DFT results

At the PBEsol level, F at the Σ19 (116)[1-10] symmetric tilt grain boundary in bcc W (one solute atom per 0.62 nm²) (remark: the same calculation in r2SCAN missed its lab check) shows an impurity segregation energy from substitutional solution in bulk tungsten, energetically most favourable site (negative if bound) of -3.75 eV.